Calculated properties

Calculations on Cd₂SnGePSb₃ in P1 with GGA-PBEsol yield a bulk modulus K of 49 GPa.